SnSiO4 (space group P-421m, No. 113), (100) face, film thickness 8.9 Å / PBEsol+D3(BJ) (remark: doubtful: it includes the strain energy of another functional's geometry) / surface energy σ 1.48 J/m²
MgSiO3 (space group R3c) / DFT (PBEsol) / bulk modulus B 233 GPa; vs expt.: MgSiO3 (orthorhombic perovskite, Pnma): bulk modulus 254 GPa
PdNa2C2 (space group P-3m1, No. 164), boron incorporated on the carbon sublattice, -1.2% biaxial strain in the (0001) plane (indexed on the ordered cell), 8.33% B doping / DFT (PBEsol) / a 4.405 Å / cell parameter along the c axis 5.258 Å / average distance from the dopant site to its nearest neighbor 1.399 Å / relative variation of the volume per atom 0.616 %
Hg3Cd3S5Se (space group P3m1, No. 156), gallium incorporated on the mercury sublattice (site 2 of 3), 1 out of 9 / DFT (PBEsol) / substitution energy -0.73 eV
SnSi5C6 (space group R3, No. 146), neutral silicon vacancy (site 3 of 3), supercell size: 24 atoms / rSCAN (remark: doubtful: the moment doesn't fit the electron count, so bands are partly filled on this k-mesh) / total spin magnetic moment of the cell 2.865 μ_B / maximum atom-resolved spin moment 0.380 μ_B
AgAl (space group P-6m2) / DFT (PBE) / a 2.980 Å / cell parameter along the c axis 4.404 Å / crystal density 6.613 g cm⁻³ / mean NN distance 2.794 Å / minimum nearest-neighbour distance 2.794 Å
ZrHfSe4, 2D sheet / HSE06@PBE / ionization energy 5.91 eV
MoW6 (space group C2/m, No. 12), (110) face, film thickness 13.0 Å / DFT (PBEsol) / surface energy σ 3.78 J/m²
PtCu5 (space group P-3m1), (10-10) surface, 6.8 Å film / DFT (PBEsol) / work function Φ 4.82 eV
Li2CP2 (space group Fmmm, No. 69) / DFT (PBEsol) / volume per atom 23.5 A^3/atom
BiIn2 (space group P-6m2, No. 187), (11-20) face, film thickness 10.9 Å / r2SCAN meta-GGA / DOS near E_F (about ±0.2 eV) 0.442 states/eV per atom
Al3Ir (space group C2/m, No. 12), (010) face, film thickness 4.4 Å / DFT-LDA / work function Φ 4.42 eV
InGa2AlSb3As (space group Cm) / HSEsol (remark: doubtful: it includes the strain energy of another functional's geometry) / InGa2AlSb4–InGa2AlAs4 mixing energy (Cm endmembers as reference) 37.98 meV per atom
SnSiS4 (space group P-4m2, No. 115), bromine incorporated on the sulfur sublattice (next to 2 Si), 1 out of 16 / r2SCAN+rVV10 (remark: doubtful) / total spin magnetic moment of the cell 0.333 μ_B / maximum atom-resolved spin moment 0.053 μ_B
Li2F (space group P-3m1, No. 164) / r2SCAN meta-GGA / DOS near E_F (about ±0.2 eV) 0.126 states/eV per atom
B20 nickel monosilicide (space group P213, No. 198), (001) face, film thickness 8.9 Å / DFT (PBEsol) / mean NN distance 2.310 Å / extent of the slab's atomic coordinates along the surface normal 7.634 Å / minimum nearest-neighbour distance 2.257 Å